DFT results

At the r2SCAN meta-GGA level, Hg2Pb4Se4TeS [Cm, #8] shows an average volume per atom of 34 Å3/atom.
At the r2SCAN meta-GGA level, AlYN2 [P3m1, #156] shows an average volume per atom of 14 Å3/atom.